Calculated properties

Compound & Case & Method & Remark & Electronic energy of the singlet relative to the triplet [eV] \\
\hline
gaseous Ni(OH)(iPr-amd) & name: (N,N'-diisopropylacetamidinato)(hydroxo)nickel & ωB97M-V//ωB97X-D3(BJ) & the singlet is spin-contaminated, so the true gap may differ much & 0.36 \\
gaseous V(NHMe)4⁻ & triplet, anion of: tetrakis(methylamido)vanadium & ωB97M-V//ωB97X-D3(BJ) & the singlet is spin-contaminated, so the true gap is probably about twice this & 0.44 \\